At the r2SCAN level, SrMo2O4(AsO4)2 (space group P21/c) shows a calculated density of 4.33 g/cm^3, an E_compound − E_competing phases of 23 meV/atom and a cohesive energy (E_coh) of 5.09 eV atom⁻¹.
According to r2SCAN+rVV10, Ga8BiAs7 (space group F-43m) has a calculated density of 5.70 g/cm^3 and a cohesive energy (E_coh) of 3.36 eV atom⁻¹.
When Nd3Ga5SiO14 (Ca3Ga2Ge4O14 type, P321) is measured, the density is 6.0127 g/cm³ (single crystal, calculated from X-ray cell, X-ray single-crystal diffraction). According to r2SCAN, Nd3Ga5SiO14 (space group P3) has a calculated density of 6.02 g/cm^3 and an E_compound − E_competing phases of 22 meV/atom.
According to r2SCAN, BaCu3Ge2 (space group P6/mmm) has a calculated density of 7.07 g/cm^3, an E_compound − E_competing phases of 241 meV/atom, a cohesive energy (E_coh) of 3.65 eV atom⁻¹ and a N(EF) of 0.47 per eV per atom.
According to r2SCAN, MnCo7 (space group I4/mmm) has a calculated density of 8.62 g/cm^3, an E_compound − E_competing phases of 3 meV/atom, a cohesive energy (E_coh) of 4.60 eV atom⁻¹ and a N(EF) of 0.73 per eV per atom.
At the r2SCAN+rVV10 level, Ba4Zr3O10 (space group I4/mmm) shows a calculated density of 6.16 g/cm^3, an E_compound − E_competing phases of 0 meV/atom and a cohesive energy (E_coh) of 6.83 eV atom⁻¹.
According to r2SCAN+rVV10, MgAl2Te2S2 (space group R-3m) has a calculated density of 3.62 g/cm^3, an E_compound − E_competing phases of 11 meV/atom and a cohesive energy (E_coh) of 3.96 eV atom⁻¹.
According to r2SCAN, SrSnP (space group P4/nmm) has a calculated density of 4.58 g/cm^3, an E_compound − E_competing phases of -18 meV/atom, a cohesive energy (E_coh) of 3.69 eV atom⁻¹ and a N(EF) of 0.278 per eV per atom.
According to r2SCAN, NaPb2BiO6 (space group R3) has a calculated density of 8.51 g/cm^3, an E_compound − E_competing phases of 30 meV/atom and a cohesive energy (E_coh) of 3.79 eV atom⁻¹.
According to r2SCAN+rVV10, BaHgSn2 (space group Cmcm) has a calculated density of 7.65 g/cm^3, an E_compound − E_competing phases of 46 meV/atom, a cohesive energy (E_coh) of 3.01 eV atom⁻¹ and a N(EF) of 0.25 per eV per atom.
At the r2SCAN level, NbCuAl (space group Amm2) shows a calculated density of 7.00 g/cm^3, an E_compound − E_competing phases of 50 meV/atom and a cohesive energy (E_coh) of 4.95 eV atom⁻¹.
According to r2SCAN, TaCoB2 (space group Pnma) has a calculated density of 11.56 g/cm^3, an E_compound − E_competing phases of 18 meV/atom, a cohesive energy (E_coh) of 6.88 eV atom⁻¹ and a N(EF) of 0.33 per eV per atom.
According to r2SCAN+D4, ordered AsTe0.5Se2.5 (space group Cmcm) has a calculated density of 4.87 g/cm^3 and an E_compound − E_competing phases of 139 meV/atom.
When HfCr2 (C14, P63/mmc) is measured, the density is 10.2 g/cm³. At the r2SCAN+rVV10 level, C15 HfCr2 shows a calculated density of 10.78 g/cm^3, an E_compound − E_competing phases of 79 meV/atom, a cohesive energy (E_coh) of 4.65 eV atom⁻¹ and a N(EF) of 0.49 per eV per atom.
According to r2SCAN+rVV10, weberite-type calcium pyroantimonate has a calculated density of 5.21 g/cm^3, an E_compound − E_competing phases of -88 meV/atom and a cohesive energy (E_coh) of 5.15 eV atom⁻¹.
At the r2SCAN level, Ti5O (space group C2/c) shows a calculated density of 4.75 g/cm^3, an E_compound − E_competing phases of 12 meV/atom, a cohesive energy (E_coh) of 5.38 eV atom⁻¹ and a N(EF) of 0.63 per eV per atom.
According to r2SCAN+rVV10, V8O (space group C2/m) has a calculated density of 6.32 g/cm^3, an E_compound − E_competing phases of 11 meV/atom, a cohesive energy (E_coh) of 5.25 eV atom⁻¹ and a N(EF) of 0.89 per eV per atom.
According to r2SCAN, Zr6GaC4 (space group Cmcm) has a calculated density of 6.59 g/cm^3, an E_compound − E_competing phases of -5 meV/atom, a cohesive energy (E_coh) of 7.05 eV atom⁻¹ and a N(EF) of 0.31 per eV per atom.
At the r2SCAN level, Y4CdS2 (space group Cmcm) shows a calculated density of 5.04 g/cm^3, an E_compound − E_competing phases of 0 meV/atom, a cohesive energy (E_coh) of 4.79 eV atom⁻¹ and a N(EF) of 0.69 per eV per atom.
In experiments on BaIn2Sb4 (orthorhombic, Pnma), the density is 6.327 g/cm³ (calculated from lattice parameters). At the r2SCAN level, BaIn2Sb4 (space group Pmn21) shows a calculated density of 5.28 g/cm^3, an E_compound − E_competing phases of 226 meV/atom, a cohesive energy (E_coh) of 2.73 eV atom⁻¹ and a N(EF) of 0.11 per eV per atom.
At the r2SCAN+rVV10 level, ZnGaAsS (space group R3m) shows a calculated density of 4.78 g/cm^3, an E_compound − E_competing phases of 36 meV/atom and a cohesive energy (E_coh) of 3.38 eV atom⁻¹.
Experimentally, Ca3AlSb3 (Pnma) has a density of 4.14 g/cm³ (theoretical density from unit cell). According to r2SCAN, Ca3AlSb3 (space group Pnma) has a calculated density of 4.09 g/cm^3, an E_compound − E_competing phases of -16 meV/atom and a cohesive energy (E_coh) of 3.52 eV atom⁻¹.
According to PBEsol, Sc7Al3 (space group Immm) has a calculated density of 3.14 g/cm^3, an E_compound − E_competing phases of 13 meV/atom and a N(EF) of 1.31 per eV per atom.
According to r2SCAN, Cu5Sn2Te7 (space group C2) has a calculated density of 6.13 g/cm^3, an E_compound − E_competing phases of -20 meV/atom, a cohesive energy (E_coh) of 3.17 eV atom⁻¹ and a N(EF) of 0.29 per eV per atom.